Computed values

the gas-phase reaction SnH3Cl → SnH2Cl + H | a collision-limit estimate on PBE0-D3(BJ) (remark: not checked against measurements) | upper-bound log10 k(p→∞) at 200 °C, with k in s⁻¹ -15.8 | upper-bound log10 k(p→∞) at 300 °C, with k in s⁻¹ -10.1 | upper-bound log10 k(p→∞) at 400 °C, with k in s⁻¹ -6.0
gas-phase reaction SeBr → Se + Br | a collision-limit estimate on ωB97M-V//PBE0-D3(BJ) (remark: not checked against measurements) | upper-bound log10 k(p→∞) at 200 °C, with k in s⁻¹ -9.0 | upper-bound log10 k(p→∞) at 300 °C, with k in s⁻¹ -4.8 | upper-bound log10 k(p→∞) at 400 °C, with k in s⁻¹ -1.9
gas-phase reaction BCl2(SMe) → BCl2 + SMe | a collision-limit estimate on r2SCAN-D4//PBE0-D3(BJ) (remark: not checked against measurements) | upper-bound log10 k(p→∞) at 200 °C, with k in s⁻¹ -26.6 | upper-bound log10 k(p→∞) at 300 °C, with k in s⁻¹ -18.7 | upper-bound log10 k(p→∞) at 400 °C, with k in s⁻¹ -13.2
gas-phase reaction TiH(NMe2)3 → TiH(NMe2)2 + NMe2 | a collision-limit estimate on r2SCAN-D4//PBE0-D3(BJ) (remark: not checked against measurements) | upper-bound log10 k(p→∞) at 200 °C, with k in s⁻¹ -16.8 | upper-bound log10 k(p→∞) at 300 °C, with k in s⁻¹ -10.4 | upper-bound log10 k(p→∞) at 400 °C, with k in s⁻¹ -5.9
the gas-phase reaction Fe(iPrCp)2 → Fe(iPrCp) + iPrCp | a collision-limit estimate on CCSD(T)//PBE0-D3(BJ) (remark: not checked against measurements; a ground state's spin is unsure) | upper-bound log10 k(p→∞) at 200 °C, with k in s⁻¹ -31.3 | upper-bound log10 k(p→∞) at 300 °C, with k in s⁻¹ -21.7 | upper-bound log10 k(p→∞) at 400 °C, with k in s⁻¹ -15.0
gas-phase reaction Cr(triaz)3 → Cr(triaz)2 + triaz, triaz: 1,3-diisopropyltriazenido | a collision-limit estimate on ωB97M-V//PBE0-D3(BJ) (remark: not checked against measurements) | upper-bound log10 k(p→∞) at 200 °C, with k in s⁻¹ -8.8 | upper-bound log10 k(p→∞) at 300 °C, with k in s⁻¹ -3.3 | upper-bound log10 k(p→∞) at 400 °C, with k in s⁻¹ 0.5
gas-phase reaction Ni(CO)3(PF3) → Ni(CO)2(PF3) + CO | a collision-limit estimate on PBE0-D3(BJ) (remark: not checked against measurements) | upper-bound log10 k(p→∞) at 200 °C, with k in s⁻¹ 4.9 | upper-bound log10 k(p→∞) at 300 °C, with k in s⁻¹ 7.3 | upper-bound log10 k(p→∞) at 400 °C, with k in s⁻¹ 9.0
gas-phase reaction Sn(iPrCp)2 → Sn(iPrCp) + iPrCp | a collision-limit estimate on PBE0-D3(BJ) (remark: not checked against measurements) | upper-bound log10 k(p→∞) at 200 °C, with k in s⁻¹ -7.3 | upper-bound log10 k(p→∞) at 300 °C, with k in s⁻¹ -2.3 | upper-bound log10 k(p→∞) at 400 °C, with k in s⁻¹ 1.2